TcAcPO (P4/nmm) | DFT (r2SCAN) | avg. Bader vol. (Ac): 22.8 Å³ | avg. Bader vol. (Tc): 17.4 Å³ | avg. Bader vol. (P): 21.7 Å³ | avg. Bader vol. (O): 14.4 Å³
Pt4Rh4Ti (Cm) | DFT (r2SCAN) | ρλ along the worst axis: 12.3 ×10⁻¹⁶ Ω m²
Sc3Sb2Te (P63/mmc) | r²SCAN+rVV10 | optical dielectric constant (real part, 633 nm): 9.0 | Im(ε) at 633 nm: 9.4
In2EuAs2 (P63/mmc) | r²SCAN+rVV10 | optical reflectivity R at 450 nm: 44 % | optical reflectivity R at 550 nm: 38 % | optical reflectivity R at 633 nm: 34 % | optical reflectivity R at 650 nm: 34 %
Sn2CuPt9 (P4/mmm) | DFT (r2SCAN) | Fermi-level density of states: 0.78 per eV per atom
PdTe2 (P-3m1) | r²SCAN+rVV10 | hyperbolic bandwidth: 0.00 eV | mean imaginary part of the interband dielectric function from 800 to 2500 nm: 52
Zn9Pd2Ba3 (Immm) | DFT (r2SCAN) | volume: 22.4 Å3/atom
Zn3AuPdRhZr3 (P-6) | DFT (r2SCAN) (remark: metallic, and in good metals electrons carry most of the heat) | bulk-to-shear modulus ratio: 2.80 | longitudinal speed of sound: 4.73 km s⁻¹ | shear-wave speed cs: 2.33 km s⁻¹ | average elastic wave velocity vm: 2.61 km s⁻¹ | characteristic Debye temperature Θ: 300 K | minimum lattice thermal conductivity: 0.78 W/m-K
PtSr2O4 (Pbam) | hybrid DFT (HSE06) | calculated minimum direct energy gap: 2.72 eV | calculated band gap with SOC: 2.54 eV | calculated min. direct gap (incl. SOC): 2.81 eV
H5IO6 (P21/c) | DFT (r2SCAN) | r²SCAN energy gap without spin-orbit interaction: 3.39 eV
Au2Sr (P6/mmm) | DFT (r2SCAN) (remark: metallic, and in good metals electrons carry most of the heat) | bulk-to-shear modulus ratio: 3.21 | longitudinal speed of sound: 2.81 km s⁻¹ | shear-wave speed cs: 1.32 km s⁻¹ | average elastic wave velocity vm: 1.49 km s⁻¹ | characteristic Debye temperature Θ: 150 K | minimum lattice thermal conductivity: 0.35 W/m-K
Ga2Zr2Y (P4/mbm) | DFT (r2SCAN) | spontaneous magnetization: 0.13 T | spin polarization ratio at the Fermi level: 17 %